Computed values

| Compound | Symmetry | Case | Method | Result |
|---|---|---|---|---|
| Mg$_{2}$Ca$_{2}$P$_{3}$ | C2/m, no. 12 | - | r²SCAN | mass per unit volume 2.42 g/cm³; formation energy with respect to competing phases 50 meV per atom; cohesive energy (E$_{coh}$) 3.68 eV per atom |
| Al$_{11}$Ba | I4$_{1}$/amd, no. 141 | (210) slab | r²SCAN | WF 3.9 eV |
| cubic antiperovskite Ba$_{3}$SbN | Pm-3m, no. 221 | - | r²SCAN | bulk modulus B$_{0}$ 41 GPa |
| Pt$_{2}$Hf$_{2}$Mg | P4/mbm, no. 127 | (201) slab | r²SCAN | WF 3.9 eV |
| IrNbGe | Pnma, no. 62 | temperature: 1600 | PET-MAD, by classical dynamics | mean linear thermal expansion coefficient from 300 to 1600 K by molecular dynamics with a universal interatomic potential 11.1 10⁻⁶/K |
| ordered Ba$_{1.5}$Sr$_{0.5}$MgSi$_{2}$O$_{7}$ | Cm, no. 8 | - | HSE06 | calculated E$_{g}$^dir 6.47 eV |
| CuGd$_{3}$O$_{6}$ | P-1, no. 2 | - | r2SCAN+U | saturation magnetization 0.00 T; magnetic energy difference ΔE = E$_{other}$ − E$_{FM}$ (lowest-energy other order) -3 meV per magnetic atom |
| ordered Cd$_{0.2}$Zn$_{0.8}$S | I-4, no. 82 | (100) slab | r²SCAN | specific surface energy 0.7 J/m2 |
| Ta$_{2}$Si | Fddd, no. 70 | (011) slab | r²SCAN | WF 4.0 eV |
| ZnZr$_{3}$O | Cmcm, no. 63 | (131) slab | r²SCAN | specific surface energy 1.8 J/m2 |
| ScZrTe4 | P2/m | - | r2SCAN+D4 | V/N 31 Å³/atom |
| Ho$_{2}$NiSi$_{3}$ (holmium nickel silicide) | Fmmm | - | r²SCAN | G 82 GPa; elastic modulus (E) 198 GPa |
| MgAg$_{2}$SiSe$_{4}$ | Pc, no. 7 | neutral silver vacancy defect | r2SCAN+rVV10 | net moment change per monovacancy (ΔM$_{vac}$) 0.00 μ_B |
| SnGa$_{16}$Pb$_{7}$Te$_{16}$Se$_{16}$ | C2, no. 5 | - | HSEsol | magnetic moment 0.0 μ_B/atom |
| VCr | Pm-3m | (110) surface | r²SCAN | specific surface energy 2.6 J/m2 |
| InIrLi$_{2}$ | F-43m, no. 216 | neutral indium vacancy defect | r²SCAN | net moment change per monovacancy (ΔM$_{vac}$) 0.00 μ_B |